Formula & Symmetry & System & Functional & Remark & Result \\
\hline
Mg3Cd2ZnTe6 & P-4m2 & Sb substituting for Te (site 2 of 3), 1 in 24 & r2SCAN+rVV10 & doubtful & calculated largest gap near E$_F$ 1.431 eV \\
F2 Mn2 O1 Se2 Sr2 & I4/mmm, no. 139 & Bi-on-Se substitution, sublattice concentration 1/8 & GGA-PBEsol & doubtful & total magnetization of the cell 0.000 μ_B; largest single-site spin moment (m$_{max}$) 3.713 μ_B \\
Ge2 La1 Pd1 Zn1 & I-4m2, no. 119 & Ga-on-Zn substitution, sublattice concentration 1/5 & optPBE-vdW & - & density of states within about 0.4 eV of the Fermi energy 0.284 states/eV per atom \\
Ca2 Ga3 Hf1 Pt4 & P-4m2, no. 115 & neutral Hf-on-Pt antisite (site 1 of 3), 30-atom host supercell, chemical potentials taken from the elemental phases & GGA-PBEsol & - & formation energy 1.66 eV \\
Cl2 Ti1 & R3m, no. 160 & 2D sheet, 4 monolayers & r2SCAN+D3(BJ) & - & hole conductivity effective mass (directional harmonic mean) 0.602 m0 \\
Co1 Fe2 Ni1 Sn4 Zr4 & P4, no. 75 & - & PET-OMat-S (machine-learned potential) & - & bulk modulus B$_0$ 112 GPa \\
Ni1 Pt1 Ta1 & Pmmn, no. 59 & - & optB88-vdW & doubtful: it includes the strain energy of another functional's geometry & ΔH$_f$ -0.52 eV atom⁻¹ \\
Nb3 Pd1 & Pm-3n, no. 223 & neutral Pd vacancy, supercell of 32 atoms, under niobium-rich conditions & HSE & doubtful: it includes the strain energy of another functional's geometry & formation energy 3.35 eV \\